[MS1] Ca4SeSF4 in C2/m (remark: doubtful: it includes the strain energy of another functional's geometry): formation energy from the elements = -3.22 eV/atom
[PET-MAD-S 1.6 (machine-learned potential)] tetragonal SrLaPd2 in P4/mmm, #123: arithmetic mean of the Voigt and Reuss shear moduli = 17.93 GPa, E_VRH = 48.21 GPa, elastic constant C11 = 88.61 GPa, elastic constant C12 = 37.35 GPa, elastic constant C13 = 28.63 GPa, elastic constant C33 = 97.77 GPa
[r2SCAN meta-GGA] trigonal RhPtNiAl3 in P3m1, #156, (0001)-plane biaxial strain: -4.5%: a-axis lattice constant = 4.014 Å, unit-cell parameter c = 5.417 Å, density = 9.616 g/cc, mean nearest-neighbour distance = 2.470 Å, distance from rhodium to the closest atom in its first coordination shell = 2.478 Å, maximum first-shell bond length around rhodium = 2.961 Å
[DFT (PBEsol)] Ag2ZnSnS4 in I-42m: volume per atom = 22.2 Å³/atom
[GW (G0W0@PBE)] thortveitite-type Sc2Si2O7: theoretical VBM–CBM gap = 7.26 eV
[DFT (PBEsol)] orthorhombic Ti6Nb3Ni2Pd in Cmmm, #65 (remark: doubtful: it relaxed to a cell whose proportions differ from the given one's by over 8%): bulk modulus B0 = 156 GPa
[HSE06 hybrid DFT] tetragonal Ag2Pt3Zn in P4/mmm, #123: formation energy from the elements = -0.26 eV/atom
[HSE06 hybrid DFT] trigonal Ba3HfZrTiO9 in P3m1, #156, (0001)-plane biaxial strain: +2%: volume per atom = 14.3 Å³/atom
[HSE06 hybrid DFT] rhombohedral YCrF6 in R-3, #148, (0001)-plane biaxial strain: -4.5%: volume per atom = 15.7 Å³/atom
[HSE06 hybrid DFT] monoclinic Nb8Ni3Ru in C2/m, #12: theoretical VBM–CBM gap = 0.00 eV
[HSE06 hybrid DFT] NaZn2AlTe4 in I-42m: bulk modulus B0 = 38 GPa
[HSE06 hybrid DFT] V2AlC MAX phase: electronic DOS in a window of about ±0.2 eV centered on the Fermi energy = 0.420 states/eV per atom
[OFR2] cubic ScZr3N4 in Pm-3m, #221: electronic DOS in a window of about ±0.2 eV centered on the Fermi energy = 0.294 states/eV per atom
[DFT-LDA] monoclinic YNi2B2 in C2/c, #15: electronic DOS in a window of about ±0.2 eV centered on the Fermi energy = 0.461 states/eV per atom
[r2SCAN meta-GGA] orthorhombic GaAl2As3 in C222, #21: formation energy from the elements = -0.57 eV/atom
[DFT (PBEsol)] alpha-PbO2-type SnO2, +2.4% (001) biaxial strain, out-of-plane dimension fixed (remark: doubtful): ε(0) = 14.0; vs experimental value: unstrained SnO2 (P42/mnm): static permittivity = 9 (ceramic)